Compound	Case	Functional	Remark	Stable charge state at the VBM of GaAs [e]	Thermodynamically stable charge state at EF = E_CBM in GaAs [e]
Ga vacancy near the interface of Al2O3 on the Ga-terminated surface of GaAs(001)	6.1 Å into the GaAs from interface 1, the upper cation-terminated (001) face of GaAs against Al2O3, site bonded to 4 As	HSE06	one site in one model; shallow levels aren't counted; the defect moves or rebonds away from this site	1	-3
gallium on the arsenic site near the HfO2/GaAs(110) interface	at 1.1 Å into GaAs off interface 1, the GaAs (110) upper face bordering HfO2, with bonds to 3 Ga and 1 Hf	r2SCAN	one site in one model; shallow levels aren't counted	0.00	-2